tetragonal Pd₄NiIn₅ (P4/mmm, no. 123), (110) slab, t_film = 9.0 Å | HSE06 | density of states within about 0.2 eV of the Fermi level 0.304 states/eV per atom
tetragonal ScPd₂In₇ (I4/mmm, no. 139) | SOGGA | density of states within about 0.4 eV of the Fermi level 0.356 states/eV per atom
L12 YPd₃, (111) slab, t_film = 11.7 Å | MS1 | work function 4.0 eV
LiInI₄O₁₂, germanium-on-iodine substitution (site 2 of 2) in a sheet, on 1 of 8 sublattice sites | PBEsol+U (remark: doubtful) | electron affinity 6.3 eV
SnGe13 (Imm2) | optB88-vdW | density of states within about 0.4 eV of the Fermi level 0.039 states/eV per atom
AuAg8 (I4/mmm) | HSE06 (remark: doubtful: it includes the strain energy of another functional's geometry) | energy of formation 0.0 eV/atom
BaCuAs (P213), (001) surface, 16.5 Å film | HSE06 | ionization energy 3.2 eV
Cu3Au-type NbIr₃, cobalt-on-iridium substitution, doped with 16.7% cobalt | r²SCAN+SOC | density of states within about 0.4 eV of the Fermi level 0.481 states/eV per atom
monoclinic FeCoSb₄ (P2/m, no. 10), (110) slab, t_film = 11.2 Å | r2SCAN (remark: doubtful) | work function 4.7 eV
ScHfP2 (I41/amd), Mo substituting for Hf, 1 in 8 | r2SCAN | lattice constant a 5.236 Å | lattice constant c 10.50 Å | mean distance from the doped site to its 6 nearest neighbours 2.580 Å | change in volume per atom -1.088 %
tetragonal In₂SbBi (I-42d, no. 122), (110) slab, t_film = 7.0 Å | HSE06 | electron affinity 4.1 eV
Mo3Rh5 (Amm2), neutral Rh vacancy (site 2 of 3), 32-atom cell, Rh-rich | PBEsol | defect formation energy 3.0 eV